DFT results

Formula  Space group  System  Method  Remark  Result  measured
orthorhombic LiN4Nb2  Pmm2  -  r²SCAN  -  mean atomic volume 13.3 Å3/atom  -
tetragonal GeLaPt  I4_1md  -  r2SCAN with spin-orbit coupling  -  r2SCAN mean spin splitting at E_F 144 meV  -
tetragonal InLaPt2Y  P4_2/mnm  -  r²SCAN  -  mass density 10.42 g/cm3; atomisation energy per atom 5.53 eV atom⁻¹; DOS(E_F) 0.66 per eV per atom  -
tetragonal GdRu4Si4  P4/nmm  -  r²SCAN  -  net magnetization 0.78 μ_B/atom  -
cubic AsAuBa2  Fm-3m  -  r2SCAN+rVV10  -  mass density 7.31 g/cm3; atomisation energy per atom 3.97 eV atom⁻¹  -
cubic F4O4OsTh  F-43m  -  HSE06  -  computed E_gap 3.79 eV  -
Sr3MnTe4  R-3m  -  r2SCAN+rVV10  -  E_f -1.61 eV atom⁻¹  -
tetragonal Cr4CsO8  I4/m  -  r2SCAN+U  -  E_f -2.13 eV atom⁻¹  -
monoclinic Ag5Al2Fe3S10  Pm  element: Ag, temperature: 600, vacancies: 2  PET-OMat, by classical dynamics  an upper limit  log₁₀ D_tr of Ag (or upper bound) at 600 K for a vacancy fraction of 2% on its sublattice (universal-potential MD) -7.42 cm²/s; base-10 logarithm of the silver ion conductivity (or its upper limit) at 600 K with 2% vacancies on the silver sublattice from molecular dynamics using a universal machine-learning potential -2.79 S/cm  -
orthorhombic H2SeSi  Pnna  -  r2SCAN+D4  -  net magnetization 0.00 μ_B/atom  -
orthorhombic LiSbSr  Pnma  -  HSE06  -  computed E_gap 1.20 eV  -
orthorhombic NiP4Si3  Pmn2_1  -  PBE  -  net magnetization 0.00 μ_B/atom  -
tetragonal FeH5LiTh  P-4m2  -  r²SCAN  -  E_f -0.41 eV atom⁻¹  -
trigonal NaTe2V  P-3m1  -  PBE  -  E_f -0.54 eV atom⁻¹  -
monoclinic CuGaKO3  C2/c  -  r²SCAN  -  mean atomic volume 13.5 Å3/atom  -
monoclinic HfO5SiSr  C2/c  -  PBEsol, Reuss's bound at 300 K  -  bulk modulus in the Reuss approximation at 300 K calculated with the PBEsol functional 110 GPa  -
tetragonal TeTl  I4/mcm  -  PBE  -  E_f -0.19 eV atom⁻¹  -
cubic AsMo3  Pm-3n  -  r²SCAN  -  net magnetization 0.00 μ_B/atom  -
hexagonal AlPdTi  P-62m  -  r²SCAN  -  mean atomic volume 15.6 Å3/atom  -
orthorhombic B2Fe2V  Pmmn  -  r²SCAN  -  E_f -0.48 eV atom⁻¹  -
orthorhombic CoCs3O5  Immm  -  r2SCAN+U  -  mean atomic volume 23.7 Å3/atom  -
rhombohedral Fe2NiO4  R3m  -  PBE+U  -  E_f -1.50 eV atom⁻¹  Fe2NiO4 (Fd-3m): formation enthalpy -1081.1 kJ/mol, or -1.6007 eV/atom
monoclinic CsIrO8P2  C2/m  -  r2SCAN linear response, mean field  -  Néel temperature in the mean-field approximation (linear response) 174 K  -
monoclinic CoFe2Na2O5  P2_1  -  r²SCAN  -  maximum magnetic moment on an individual atom 3.50 μB; saturation magnetisation μ_0M_s 0.00 T; energy change from FM to the most stable non-FM ordering -257 meV per magnetic atom  -
cubic Ca2GaLi  Fm-3m  -  HSE06  -  mass density 2.45 g/cm3  -
rhombohedral SiTe3Y  R-3  -  r2SCAN+rVV10  -  E_f -0.91 eV atom⁻¹  -
schreibersite (Fe2NiP)  -  -  r²SCAN  -  mass density 7.52 g/cm3; decomposition energy (negative if stable) 15 meV atom⁻¹; atomisation energy per atom 4.66 eV atom⁻¹; DOS(E_F) 0.57 per eV per atom  -
La2B3C5  Amm2  -  PBE  -  mean atomic volume 11.4 Å3/atom  -
trigonal BaCaO8S2  P-3m1  -  r²SCAN  -  E_f -2.38 eV atom⁻¹  -
rhombohedral Ag2NbO6Ru  R-3  -  r²SCAN  -  computed smallest direct band-gap energy E_g,dir 0.67 eV  -
rhombohedral CrO3V  R-3  transition: Néel  PBE force theorem, mean field  -  MFA Néel temperature from force-theorem J_ij 260 K  -
K2MgHfSe4  P2/c  -  r2SCAN+rVV10  -  mean atomic volume 25.6 Å3/atom  -